{"compound": "gaseous C2HF3", "system": "name: trifluoroethylene", "method": "r2SCAN-D4//ωB97X-D3(BJ)", "remark": "not checked against measurements; the ion is at best metastable", "vertical detachment energy of the anion [eV]": 1.12}
{"compound": "excess Cu atom in non-crystalline Zn2SiO4", "system": "most stable site in each amorphous cell, cell-averaged", "method": "DD-PBE0 on r2SCAN geometries", "remark": "not checked against measurements; a learned potential made the glass; a charge between them is left out, as it didn't stay on the guest", "(+1/-1) defect level above the top of the valence band [eV]": 4.52}
{"compound": "polar Pca2₁ phase of Hf0.5Zr0.5O2 with 12.5 cat.% Ce", "system": "σ = 0, Hf14Zr14Ce4O64 SQS (one configuration), homogeneous P reversal through Pbcm, O anions traversing the metal planes", "method": "r2SCAN+rVV10", "transition-state cell volume normalised by the number of cation sites [Å³]": 33.69, "calculated band-gap energy (at the transition state) [eV]": 2.3}
{"compound": "excess K atom in non-crystalline CaMgSi2O6", "system": "net charge 0, mean of the cells", "method": "DD-PBE0 on r2SCAN geometries", "remark": "not checked against measurements; a learned potential made the glass; charge or spin leaves the guest in some cells; an electronic state is unsure", "diffusion barrier for 10 Å of travel starting at the global-minimum site [eV]": 2.28}
{"compound": "amorphous phase of In-Ga-Zn-O with 4:2:3 cation stoichiometry", "system": "O atom (bonded to 1 In, 2 Ga and 1 Zn; 3.24 Å from the defect) at an O vacancy holding one H (charge +1; as H on metal; the missing O was bonded to 3 In; nearest metals In at 2.0 Å, In at 2.2 Å, In at 2.2 Å, Ga at 3.0 Å and Zn at 3.1 Å)", "method": "r²SCAN", "remark": "not checked against measurements; a learned potential made the glass; without the cell's charged background, about 0.2 eV higher per unit of positive charge; with the core hole its sign may differ", "initial-state oxygen 1s core-electron binding energy minus its mean value in the film without defects [eV]": 0.79, "O 1s binding energy shift in the initial-state approximation, relative to the same atom without the defect [eV]": 0.09}
{"compound": "the reaction Ti(C6H6)* → Ti* + C6H6* on Al-terminated Al3Ti(110)", "method": "RPBE//rev-vdW-DF2", "remark": "this method puts whole depositions too far uphill", "reaction energy relative to isolated adsorbed species, without coadsorbate interactions [eV]": 1.64}
{"compound": "Cd-substituted Pbca ZrO2 (antipolar orthorhombic), Cd/(all cations) = 3.12%, compensating O vacancy site fraction = 1.56%", "system": "fully relaxed Zr31CdO63 supercell, one special quasi-random structure", "method": "r²SCAN", "remark": "not checked against measurements", "calculated band-gap energy (counting any defect levels) [eV]": 3.8}
{"compound": "amorphous Al2O3 with 7.2 F per nm²", "system": "C atom (bonded to 3 H and N; one of 2 alike) of intact adsorbed SiMe3(NMe2), coverage 0.90 per nm²", "method": "PBEsol ΔSCF on r2SCAN+rVV10 geometries", "remark": "its lab check passed, but had no case like this; one small patch, and a learned potential made the glass; the surface is metastable, as it has a lower form; a bond of the surface opens", "C 1s BE (vs. E_vac of the adsorbate-free surface, one-point calibration to experiment) [eV]": 292.00}
{"compound": "amorphous In-Ga-Zn oxide (In:Ga:Zn = 2:1:3)", "system": "O atom (of those within 4 Å) whose 1s level changes most at an O vacancy holding one H (charge +1)", "method": "r2SCAN ΔSCF", "remark": "not checked against measurements; a learned potential made the glass; without the cell's charged background, about 0.2 eV higher per unit of positive charge", "O 1s XPS binding-energy shift from the element's mean in the defect-free film (6-site average) [eV]": -0.03, "O 1s core-level binding energy shift relative to the O average in the defect-free film (minimum over 6 sites) [eV]": -0.55, "O 1s core-level binding energy shift relative to the O average in the defect-free film (maximum over 6 sites) [eV]": 0.72}
{"compound": "tetragonal P4mm PbTiO3(001) ferroelectric capacitor with Pt(001) electrodes under short-circuit boundary conditions", "system": "17-cation-layer film, PbO termination, biaxial epitaxial strain of -1%, fcc-Pt strained to the film lattice, abrupt monodomain model", "method": "r2SCAN+rVV10", "remark": "not checked against measurements", "P⊥(mid-film)/P⊥(bulk) [%]": 96}
{"compound": "breakup of the free negative ion MnOF2⁻ into MnOF⁻ and F fragments", "method": "ωB97M-V//ωB97X-D3(BJ)", "remark": "not checked against measurements; the double hybrid and the other functionals disagree", "dissociation energy (T = 0 K) [eV]": 4.83}
{"compound": "a-In-Ga-O (cation ratio In:Ga = 1:5)", "system": "Ga atom (neighbours O at 1.81, 1.88, 1.90 and 1.91 Å; H at 2.17 Å; nearest metal Ga at 2.90 Å; 2.17 Å from the defect) at interstitial H (charge 0; as H on metal; nearest metals Ga at 2.1 Å, Ga at 2.2 Å, Ga at 2.9 Å, Ga at 2.9 Å and In at 3.1 Å)", "method": "r²SCAN", "remark": "a learned potential made the glass; the structure isn't a minimum in HSE06; this method's Ga and In couplings were 30 to 70% too small in two measured radicals; the isotropic part lacks core polarization; this form is never the stable one in HSE06", "⁶⁹Ga Fermi-contact hyperfine constant [MHz]": -86.8, "⁶⁹Ga principal hyperfine coupling (smallest in magnitude) [MHz]": -79.2, "intermediate-magnitude principal component of the gallium-69 hyperfine interaction [MHz]": -89.5, "⁶⁹Ga HFC tensor principal value of greatest magnitude [MHz]": -91.8}